formula; symmetry; system; functional; remark; surface formation energy [J/m^2]
Zn3Ta2O8 (010) surface; C2/c, No. 15; -; DFT (r2SCAN); -; 0.94
Rb2KGdI6; C2; (22-1) surface; r²SCAN+rVV10; -; 0.19
EuZnGe; P63/mmc; (10-12) surface; r²SCAN+rVV10; -; 1.11
La3Ni2Ga3 (001) surface; C2/m, No. 12; non-spin-polarized; DFT (r2SCAN); -; 0.93
Li2IrGa (110) surface; F-43m, No. 216; -; DFT (r2SCAN); -; 1.16
SnGeSe2; Pmc21; (110) surface; r²SCAN+rVV10; -; 0.37
Dy2PdGe; P21/m; (012) surface; DFT (r2SCAN); -; 1.09
MgInAlTe4 (103) surface; I-4, No. 82; -; DFT (r2SCAN); -; 0.43
Ag3BiTe4 (101) surface; I-42m, No. 121; -; r²SCAN+rVV10; perhaps lowered by a distortion; 0.29
Zr2Ni2In (310) surface; P4/mbm, No. 127; non-spin-polarized; DFT (r2SCAN); -; 1.93
TaPd5 (310) surface; C2/m, No. 12; -; DFT (r2SCAN); -; 1.78
ordered Mg0.6875Cd0.25Zn0.0625Te (312) surface; I-42m, No. 121; -; DFT (r2SCAN); -; 0.50
Sr2Ag2Al (101) surface; Fdd2, No. 43; -; DFT (r2SCAN); -; 0.70
Ti3Al2O (520) surface; P4132, No. 213; -; DFT (r2SCAN); -; 2.13
CaYMg6 (112) surface; P4/mmm, No. 123; -; DFT (r2SCAN); -; 0.85
ZrRh3B (210) surface; Pm-3m, No. 221; -; DFT (r2SCAN); -; 2.36
ordered CuGa0.25Al0.75S2O8 (021) surface; C2/m, No. 12; -; DFT (r2SCAN); -; 0.57
Mg8HgBe7Te16; I-4; (101) surface; DFT (r2SCAN); may be polar; 0.54
Zr3Si (510) surface; P42/n, No. 86; -; DFT (r2SCAN); -; 1.94
VMo; Cmmm; (110) surface; DFT (r2SCAN); -; 3.23
AlCl3 (001) surface; C2/m, No. 12; -; DFT (r2SCAN); -; 0.02
Sr4IrZn3 (001) surface; Pmm2, No. 25; -; DFT (r2SCAN); -; 0.33
FeCo4Ni8 (205) surface; C2/m, No. 12; -; DFT (r2SCAN); -; 2.52
Tl3PbBi; C2/m; (20-1) surface; r²SCAN+rVV10; -; 0.43
Sr23Hf4VO32 (001) surface; Cmmm, No. 65; -; DFT (r2SCAN); -; 0.65
B2 ScRu; Pm-3m; (110) surface; DFT (r2SCAN); -; 2.04
Nb3Ga; P42/n; (110) surface; DFT-PBEsol; -; 2.02
Hg7In32TcSe24; P1; (10-1) surface; r²SCAN+rVV10; perhaps lowered by a distortion; 0.42
VSe2I2; C2/m; (021) surface; r²SCAN+D4; -; 0.14
NbP (105) surface; I41md, No. 109; -; DFT (r2SCAN); -; 2.34
Ni8Si; I4/mmm; (301) surface; DFT-PBEsol; -; 2.24
ordered BeGeAs0.5P1.5 (210) surface; C2, No. 5; -; r²SCAN+rVV10; -; 1.26